Calculated properties

compound	symmetry	functional	calculated band gap [eV]
Au2Ag	#71	PBEsol	0.00